{"formula": "Cu solute at the Σ11 (113)/[1-10] symmetrical tilt grain boundary of bcc Mo", "case": "one solute atom per 0.99 nm²", "xc": "r2SCAN meta-GGA", "remark": "only its sign was checked against measurements", "free-surface minus interface segregation energy per solute atom (Rice-Wang, negative = embrittling), with the most stable site on either fracture surface [eV]": -0.42, "change in work of separation per area, solute in the most favourable surface site on either side of the fracture [J/m^2]": -0.07}
{"formula": "Ga at the Σ5 symmetric tilt grain boundary on the (310) plane with [001] tilt axis in fcc Al", "case": "one solute atom per 1.01 nm²", "xc": "RPBE", "remark": "only its sign in r2SCAN was checked against measurements", "free-surface minus interface segregation energy per solute atom (Rice-Wang, negative = embrittling), with the most stable site on either fracture surface [eV]": -0.39}
{"formula": "Mg at the Σ5 symmetric tilt grain boundary on the (310) plane with [001] tilt axis in fcc Rh", "case": "one solute atom per 0.91 nm²", "xc": "RPBE", "remark": "only its sign in r2SCAN was checked against measurements", "free-surface minus interface segregation energy per solute atom (Rice-Wang, negative = embrittling), with the most stable site on either fracture surface [eV]": -0.46}
{"formula": "Mg in fcc Cu at the Σ = 11 symmetric tilt boundary, GB plane (332), rotation axis [1-10]", "case": "one solute atom per 1.20 nm²", "xc": "r2SCAN meta-GGA", "remark": "only its sign was checked against measurements", "free-surface minus interface segregation energy per solute atom (Rice-Wang, negative = embrittling), with the most stable site on either fracture surface [eV]": -0.27, "change in work of separation per area, solute in the most favourable surface site on either side of the fracture [J/m^2]": -0.04}
{"formula": "silver atom replacing nickel at the Σ3 [1-10](111) symmetric tilt grain boundary in NiAl of CsCl type", "case": "one solute atom per 0.57 nm²", "xc": "DFT (PBEsol)", "remark": "not checked against measurements; the fracture surfaces are metastable", "free-surface minus interface segregation energy per solute atom (Rice-Wang, negative = embrittling), with the most stable site on either fracture surface [eV]": -1.33}
{"formula": "interstitial B at the Σ5 (310)[001] symmetric tilt grain boundary in fluorite NiSi2", "case": "one solute atom per 0.92 nm²", "xc": "r2SCAN meta-GGA", "remark": "not checked against measurements; on the faces it's nearly two separate defects; the fracture surfaces are metastable; the cut leaves faces that lie above the crystal's plain ones", "ΔW_sep per solute atom (Rice-Wang), as-cleaved solute site, negative for embrittlement [eV]": 0.16, "areal change in separation energy caused by the solute, with no solute rearrangement to other sites on the fracture surface [J/m^2]": 0.03, "free-surface segregation energy from an interstitial site in bulk NiSi2 (negative if bound), solute left where the cleavage finds it [eV]": -3.22}
{"formula": "P at the Mo(110)/TaN(0001) coincidence interface with N-terminated WC-type TaN", "case": "one solute atom per 1.05 nm², matched at 15:14 surface cells, rotated by 0.4°, TaN strained by 1.4% and -0.7%", "xc": "RPBE", "remark": "the same calculation in r2SCAN missed its lab check; an idealized interface, with no sites tried inside the TaN; the fracture surfaces are metastable", "Rice-Wang change in work of separation per solute atom, solute on the TaN fracture surface (negative if embrittling) [eV]": -0.73}
{"formula": "In segregated to the coincidence interface between Mo(110) and Si-terminated 3C-SiC(111)", "case": "one solute atom per 0.84 nm², matched at 6:5 surface cells, rotated by 19.5°, SiC strained by 2.3% and 0.2%", "xc": "r2SCAN meta-GGA", "remark": "this method missed its lab check; an idealized interface, with no sites tried inside the SiC; includes a transfer of charge that parted faces wouldn't have", "Rice-Wang change in work of separation per solute atom, solute on the SiC fracture surface (negative if embrittling) [eV]": -2.10, "ΔW_sep/A, solute on the SiC fracture surface [J/m^2]": -0.40}
{"formula": "chlorine on Si sites in the tetragonal MoSi2(110) / N-terminated WC-type TaN(0001) coincidence interface", "case": "one solute atom per 0.71 nm², matched at 4:9 surface cells, rotated by 0.1°, TaN strained by 2.8% and 2.5%", "xc": "RPBE", "remark": "the same calculation in r2SCAN missed its lab check; an idealized interface, with no sites tried inside the TaN; the fracture surfaces are metastable", "Rice-Wang change in work of separation per solute atom, solute on the TaN fracture surface (negative if embrittling) [eV]": -2.95}
{"formula": "W (bcc) sigma-5 (310)[001] symmetric tilt boundary containing Cl", "case": "one solute atom per 0.79 nm²", "xc": "RPBE", "remark": "only its sign in r2SCAN was checked against measurements", "free-surface minus interface segregation energy per solute atom (Rice-Wang, negative = embrittling), with the most stable site on either fracture surface [eV]": -5.39}
{"formula": "Ta segregant at the coincidence interface between Rh(111) and β-Si3N4(0001)", "case": "one solute atom per 1.56 nm², matched at 25:3 surface cells, rotated by 30°, Si3N4 strained by 2% and 2%", "xc": "RPBE", "remark": "the same calculation in r2SCAN missed its lab check; an idealized interface, with no sites tried inside the Si3N4; the fracture surfaces are metastable", "change in ideal work of separation per segregant atom, Rice-Wang thermodynamic model, segregant on the Rh fracture surface (negative if embrittling) [eV]": 0.13}
{"formula": "Sb on the Si site at the coincidence interface between tetragonal WSi2(110) and N-terminated TiN(111)", "case": "one solute atom per 0.71 nm², matched at 4:9 surface cells, rotated by 0.2°, TiN strained by 1.2% and 0.4%", "xc": "DFT (PBEsol)", "remark": "the same calculation in r2SCAN missed its lab check; an idealized interface, with no sites tried inside the TiN; the fracture surfaces are metastable", "Rice-Wang change in work of separation per solute atom, solute on the WSi2 fracture surface (negative if embrittling) [eV]": -1.62}
{"formula": "Cl substituting for Mo at the coincidence interface of tetragonal MoSi2(110) with Ru(0001)", "case": "one solute atom per 1.24 nm², matched at 7:19 surface cells, rotated by 4.2°, Ru strained by 1.6% and 1.3%", "xc": "RPBE", "remark": "the same calculation in r2SCAN missed its lab check; an idealized interface, with no sites tried inside the Ru; the conductor would break within itself first", "change in ideal work of separation per segregant atom, Rice-Wang thermodynamic model, segregant on the Ru fracture surface (negative if embrittling) [eV]": -4.17}
{"formula": "aluminum substituted on an Mo site at the coincidence interface of tetragonal MoSi2(110) with Si-terminated 3C-polytype SiC(111)", "case": "one solute atom per 0.71 nm², matched at 4:9 surface cells, rotated by 0.1°, SiC strained by -2% and -2.3%", "xc": "DFT (PBEsol)", "remark": "the same calculation in r2SCAN missed its lab check; an idealized interface, with no sites tried inside the SiC", "Rice-Wang change in work of separation per solute atom, solute on the MoSi2 fracture surface (negative if embrittling) [eV]": -1.01}
{"formula": "Ge segregated to the coincidence interface between Mo(110) and TiN(001)", "case": "one solute atom per 0.84 nm², matched at 12:10 surface cells, rotated by 26.2°, TiN strained by -1.9% and -4.1%", "xc": "r2SCAN meta-GGA", "remark": "this method missed its lab check; an idealized interface, with no sites tried inside the TiN; the fracture surfaces are metastable", "Rice-Wang change in work of separation per solute atom, solute on the TiN fracture surface (negative if embrittling) [eV]": 1.84, "ΔW_sep/A, solute on the TiN fracture surface [J/m^2]": 0.35}
{"formula": "Mn at the coherent interface of Ir(111) with Ru(0001)", "case": "one solute atom per 0.77 nm², matched at 1:1 surface cells, rotated by 0°, Ru strained by 0.5% and 0.5%", "xc": "DFT (PBEsol)", "remark": "the same calculation in r2SCAN missed its lab check; an idealized interface, with no sites tried inside the Ru; the conductor would break within itself first", "change in ideal work of separation per segregant atom, Rice-Wang thermodynamic model, segregant on the Ir fracture surface (negative if embrittling) [eV]": -0.29}
{"formula": "P at the coincidence-site interface joining Cu(001) to TiN(001)", "case": "one solute atom per 0.83 nm², matched at 13:9 surface cells, rotated by 33.7°, TiN strained by 1.5% and 1.5%", "xc": "RPBE", "remark": "the same calculation in r2SCAN missed its lab check; an idealized interface, with no sites tried inside the TiN", "change in ideal work of separation per segregant atom, Rice-Wang thermodynamic model, segregant on the Cu fracture surface (negative if embrittling) [eV]": -0.73}
{"formula": "Al-site Ru at the Σ11 (113) symmetric grain boundary ([1-10] tilt axis) of L12-type Al3Sc", "case": "one solute atom per 1.11 nm²", "xc": "r2SCAN meta-GGA", "remark": "not checked against measurements", "ΔW_sep per solute atom (Rice-Wang), as-cleaved solute site, negative for embrittlement [eV]": 0.17, "areal change in separation energy caused by the solute, with no solute rearrangement to other sites on the fracture surface [J/m^2]": 0.02, "segregation energy at the free surface without solute redistribution after cleavage, zero at a substitutional site in bulk Al3Sc (negative = segregates) [eV]": 0.25}
{"formula": "Pd at the Rh(111)/α-quartz SiO2(0001) coincidence interface with O-terminated SiO2", "case": "one solute atom per 0.81 nm², matched at 13:4 surface cells, rotated by 13.9°, SiO2 strained by -1.5% and -1.5%", "xc": "RPBE", "remark": "the same calculation in r2SCAN missed its lab check; an idealized interface, with no sites tried inside the SiO2; the fracture surfaces are metastable; the bare oxygen-rich face may have a lower form", "change in ideal work of separation per segregant atom, Rice-Wang thermodynamic model, segregant on the Rh fracture surface (negative if embrittling) [eV]": -0.58}
{"formula": "substitutional Co on Si sites at the (131) twin boundary of C54-TiSi2", "case": "one solute atom per 0.73 nm², with a the shortest axis and c the longest", "xc": "DFT (PBEsol)", "remark": "not checked against measurements", "free-surface minus interface segregation energy per solute atom (Rice-Wang, negative = embrittling), with the most stable site on either fracture surface [eV]": 0.64}
{"formula": "C replacing N at the Σ5 [001] tilt boundary with symmetric (210) boundary planes in NaCl-structure TiN", "case": "one solute atom per 0.80 nm²", "xc": "DFT (PBEsol)", "remark": "not checked against measurements", "free-surface minus interface segregation energy per solute atom (Rice-Wang, negative = embrittling), with the most stable site on either fracture surface [eV]": -0.08}
{"formula": "Al at the coincidence interface of Ir(111) with Al-terminated α-Al2O3(0001)", "case": "one solute atom per 0.77 nm², matched at 3:1 surface cells, rotated by 30°, Al2O3 strained by -1.1% and -1.1%", "xc": "DFT (PBEsol)", "remark": "the same calculation in r2SCAN missed its lab check; an idealized interface, with no sites tried inside the Al2O3; the cell's two interfaces act on each other across the thin layer", "change in ideal work of separation per segregant atom, Rice-Wang thermodynamic model, segregant on the Ir fracture surface (negative if embrittling) [eV]": 0.50}
{"formula": "Ta at the coincidence interface of Rh(111) with Si-terminated 3C-SiC(111)", "case": "one solute atom per 0.75 nm², matched at 4:3 surface cells, rotated by 30°, SiC strained by 0.7% and 0.7%", "xc": "DFT (PBEsol)", "remark": "the same calculation in r2SCAN missed its lab check; an idealized interface, with no sites tried inside the SiC; the conductor would break within itself first", "change in ideal work of separation per segregant atom, Rice-Wang thermodynamic model, segregant on the Rh fracture surface (negative if embrittling) [eV]": -0.28}
{"formula": "interstitial O at the (10-11) twin boundary in WC-type TaN", "case": "one solute atom per 0.90 nm²", "xc": "DFT (PBEsol)", "remark": "not checked against measurements", "free-surface minus interface segregation energy per solute atom (Rice-Wang, negative = embrittling), with the most stable site on either fracture surface [eV]": -2.67}
{"formula": "Zr on the Cu sublattice at the coincidence-matched interface of Al-terminated θ-CuAl2(001) and bilayer graphene", "case": "one solute atom per 1.08 nm², matched at 3:20 surface cells, rotated by 15°, graphene strained by 3.5% and -0.4%", "xc": "rev-vdW-DF2", "remark": "the same calculation in r2SCAN missed its lab check; an idealized interface, with no sites tried inside the graphene; a lower, rearranged form isn't counted", "Rice-Wang change in work of separation per solute atom, solute on the CuAl2 fracture surface (negative if embrittling) [eV]": -0.11}
{"formula": "Re segregant at the coincidence interface between Mo(110) and β-Si3N4(0001)", "case": "one solute atom per 1.05 nm², matched at 15:2 surface cells, rotated by 19.5°, Si3N4 strained by 3.6% and 1.5%", "xc": "r2SCAN meta-GGA", "remark": "this method missed its lab check; an idealized interface, with no sites tried inside the Si3N4; the fracture surfaces are metastable; the parted face has a broken bond, near which the guest sits; includes a transfer of charge that parted faces wouldn't have", "Rice-Wang change in work of separation per solute atom, solute on the Si3N4 fracture surface (negative if embrittling) [eV]": 0.93, "ΔW_sep/A, solute on the Si3N4 fracture surface [J/m^2]": 0.14}
{"formula": "Mg at the coincidence interface of Ru(0001) with N-terminated wurtzite AlN(000-1)", "case": "one solute atom per 0.76 nm², matched at 4:3 surface cells, rotated by 30°, AlN strained by 0.5% and 0.5%", "xc": "r2SCAN meta-GGA", "remark": "this method missed its lab check; an idealized interface, with no sites tried inside the AlN; includes a transfer of charge that parted faces wouldn't have", "Rice-Wang change in work of separation per solute atom, solute on the AlN fracture surface (negative if embrittling) [eV]": -2.60, "ΔW_sep/A, solute on the AlN fracture surface [J/m^2]": -0.55}
{"formula": "Mo on the Ni site at the (101) twin boundary in MnP-type NiSi", "case": "one solute atom per 1.01 nm²", "xc": "r2SCAN meta-GGA", "remark": "not checked against measurements; the fracture surfaces are metastable", "ΔW_sep per solute atom (Rice-Wang), as-cleaved solute site, negative for embrittlement [eV]": -0.77, "areal change in separation energy caused by the solute, with no solute rearrangement to other sites on the fracture surface [J/m^2]": -0.12, "segregation energy at the free surface without solute redistribution after cleavage, zero at a substitutional site in bulk NiSi (negative = segregates) [eV]": -1.00}
{"formula": "Ni replacing Si at the Σ5 (310) symmetric tilt boundary about [001] in fluorite-structured CoSi2", "case": "one solute atom per 0.89 nm²", "xc": "RPBE", "remark": "not checked against measurements; the host has moments that may be an artifact; the fracture surfaces are metastable", "ΔW_sep per solute atom (Rice-Wang), as-cleaved solute site, negative for embrittlement [eV]": -0.07}
{"formula": "interfacial Mo in the Cu(111)/bcc-Ta(110) coincidence-lattice supercell", "case": "one solute atom per 0.78 nm², matched at 14:10 surface cells, rotated by 10.2°, Ta strained by 3.1% and -2.7%", "xc": "DFT (PBEsol)", "remark": "the same calculation in r2SCAN missed its lab check; an idealized interface, with no sites tried inside the Ta; the conductor would break within itself first", "change in ideal work of separation per segregant atom, Rice-Wang thermodynamic model, segregant on the Ta fracture surface (negative if embrittling) [eV]": 0.80}
{"formula": "In-for-Al substitution at the (211) twin boundary in θ-CuAl2", "case": "one solute atom per 0.74 nm²", "xc": "RPBE", "remark": "not checked against measurements", "free-surface minus interface segregation energy per solute atom (Rice-Wang, negative = embrittling), with the most stable site on either fracture surface [eV]": -0.65}
{"formula": "interstitial B at the coincidence interface of B20 CoSi(001) with Ta-terminated WC-type TaN(0001)", "case": "one solute atom per 1.54 nm², matched at 8:21 surface cells, rotated by 0°, TaN strained by -0.5% and -1.5%", "xc": "DFT (PBEsol)", "remark": "the same calculation in r2SCAN missed its lab check; an idealized interface, with no sites tried inside the TaN; the interface was relaxed in a higher electronic state; the conductor would break within itself first", "Rice-Wang change in work of separation per solute atom, solute on the CoSi fracture surface (negative if embrittling) [eV]": 0.77}